According to r2SCAN meta-GGA, tetragonal MgCdGe2As4 (I-4, #82) has a net magnetization of 0.0 μB per atom.

According to r2SCAN+rVV10, the (112) surface of AcIr2In2 (I4/mmm) has a surface energy σ of 1.2 J m⁻².

According to HSE06 hybrid DFT, orthorhombic KAg2SbSe4 (Ama2, #40) has a calculated band gap of 0.5 eV.

According to r2SCAN meta-GGA, CsCl-type GdRh has a crystal density of 10.55 g/cm³, a formation energy ΔEcp relative to the most competing phases of -44 meV/atom, a cohesive energy of 5.51 eV per atom and an electronic DOS g(EF) of 0.40 per eV per atom.